Calculated properties

Co1 Ga1 Mn1 in #107, (1 1 0) facet, 6.3 Å film
functional: DFT (PBEsol)
theoretical band gap: 0.0 eV

In1 Ir1 in #12, (0 1 0) facet, 8.9 Å film
functional: DFT-LDA
work function φ: 4.8 eV